First-principles data

We ran PET-OMat-S (machine-learned potential) on orthorhombic PdCo2Ni (space group Pmm2) and found that its wavenumber of the lowest-lying optical phonon at the Brillouin zone centre (negative if imaginary) is 115.1 cm^-1.

When tetragonal HfCoPt6 (space group P4/mmm) is calculated with SevenNet-l3i5 (machine-learned potential), the B0 is 236 GPa.